DFT results

rSCAN gives Ru2Ir3Co (Amm2) (+2% uniaxial strain along [100]) a net magnetic moment μ of 0.36 μ_B/atom.

DFT-r2SCAN predicts that Tl₂VF₄ (I4/mmm) has a net magnetic moment μ of 0.43 μ_B/atom.